## MnP-type MoAs [Pnma], -0.75% uniaxial strain along [010]
r²SCAN results
cell parameter a: 6.052 angstrom
b lattice parameter: 3.355 angstrom
cell parameter along the c axis: 6.385 angstrom
crystallographic density D$_x$: 8.755 g/cm3
avg. NN distance r$_{NN}$: 2.538 angstrom
shortest As–neighbor distance in the first coordination shell: 2.538 angstrom